Compound & Space group & Method & Color coordinate L* & CIELAB red-green coordinate a* & CIELAB b* & C* \\
\hline
vanadium osmium silicide (V2Os3Si2) & R3m, no. 160 & DFT (r2SCAN) & 80 & -2 & -1 & 2 \\
Ca-Zr-Pd compound CaZrPd6 & P4/mmm, no. 123 & DFT (r2SCAN) & 82 & -6 & 3 & 6 \\
La-Ga-Al compound La3Ga4Al4 & Immm, no. 71 & DFT (r2SCAN) & 79 & 1 & 1 & 1 \\
Pd-Cu-Ag compound Pd3Cu4Ag & I4/mmm, no. 139 & DFT (r2SCAN) & 83 & 0.00 & 6 & 6 \\
Rb-Na-Hg compound RbNa6Hg4 & P-6m2, no. 187 & DFT (r2SCAN) & 89 & -1 & 4 & 4 \\
Y-Zr-Zn compound Y3Zr2Zn3 & Immm, no. 71 & DFT (r2SCAN) & 77 & 0.00 & 0.00 & 0.00 \\
calcium platinum copper phosphide (Ca2Pt4CuP3) & P-4m2, no. 115 & DFT (r2SCAN) & 73 & 0.00 & 1 & 1 \\
Pd5GeBi & P4/mmm, no. 123 & DFT (r2SCAN) & 81 & 2 & 2 & 3 \\
Ho2NiGe6 & Amm2 & DFT (r2SCAN) & 81 & 0.00 & 2 & 2 \\
Ti-Ga compound Ti5Ga11 & P4mm, no. 99 & DFT (r2SCAN) & 78 & 1 & -1 & 1 \\
Sc-Ti-Ni compound Sc3TiNi4 & P4/mmm, no. 123 & DFT (r2SCAN) & 66 & 4 & -6 & 7 \\
Sc-Hf-Fe-Co compound ScHfFeCo & P4mm, no. 99 & DFT (r2SCAN) & 75 & 0.00 & 2 & 2 \\
Sr-Ir-Al compound SrIr2Al9 & P6/mmm, no. 191 & DFT (r2SCAN) & 81 & -4 & -2 & 5 \\
chromium hafnium nitride (CrHfN) & P4/nmm, no. 129 & DFT (r2SCAN) & 75 & -1 & 2 & 2 \\
Ti-Nb-Al compound Ti3Nb3Al2 & Pmmm, no. 47 & DFT (r2SCAN) & 82 & -1 & 4 & 5 \\
Er-Au compound ErAu3 & Pmmn, no. 59 & DFT (r2SCAN) & 82 & 0.00 & 12 & 12 \\
Nb-Pt-Al compound NbPt9Al2 & P4/mmm, no. 123 & DFT (r2SCAN) & 83 & -2 & 0.00 & 2 \\
EuCrAmSnO6 & F-43m, no. 216 & r2SCAN+U & 46 & -1 & -3 & 3 \\
Zr-W-Ir compound Zr6WIr5 & Immm, no. 71 & DFT (r2SCAN) & 78 & 2 & 3 & 4 \\
Sr2CaAl9 & R-3m & DFT (r2SCAN) & 85 & 0.00 & 0.00 & 0.00 \\
Ni-Rh-Cu compound Ni5Rh2Cu & I4/mmm, no. 139 & DFT (r2SCAN) & 87 & 2 & 1 & 2 \\
Fe-Zn compound Fe5Zn3 & Cmmm, no. 65 & DFT (r2SCAN) & 82 & -1 & 7 & 7 \\
Ca5YSe6 & C2/m & r2SCAN+rVV10 & 42 & -2 & -9 & 9 \\
Sc-Rh-Al compound Sc5Rh4Al & P4/mmm, no. 123 & DFT (r2SCAN) & 73 & 3 & 8 & 9 \\